[DD-PBE0 on HSE06 geometries] GaN, F_i-Mn_Ga, charge +2, spin 1/2, about Cs symmetry, nucleus: Mn with 4 N at 1.56 to 1.90 Å, part of the defect and with the most spin (remark: transition-metal guests' couplings missed their lab check; may be spin-contaminated; the orbital term is left out, and may be large): ⁵⁵Mn Fermi contact parameter = -60.8 MHz, ⁵⁵Mn anisotropic hyperfine coupling b (A∥ = a + 2b) = -98.0 MHz
[PBEsol on HSE06 geometries] anatase TiO2, Mn_Ti defect, charge +1, spin 2, about Cs symmetry, nucleus: Mn with 6 O at 1.84 to 1.94 Å, part of the defect and with the most spin (remark: transition-metal guests' couplings missed their lab check; a lower, rearranged state exists; a state with opposed spins is lower; the ground state is unsure; not a gapped ground state in this method; the orbital term is left out, and may be large): ⁵⁵Mn Fermi contact parameter = -93.1 MHz, ⁵⁵Mn anisotropic hyperfine coupling b (A∥ = a + 2b) = 1.74 MHz
[PBEsol on HSE06 geometries] C (space group Fd-3m), substitutional Mn dopant, charge +1, spin 1, about C3v symmetry, nucleus: Mn with 12 C at 1.77 to 2.56 Å, part of the defect and with the most spin (remark: transition-metal guests' couplings missed their lab check; the orbital term is left out, and may be large): ⁵⁵Mn Fermi contact parameter = -38.9 MHz, ⁵⁵Mn anisotropic hyperfine coupling b (A∥ = a + 2b) = 1.14 MHz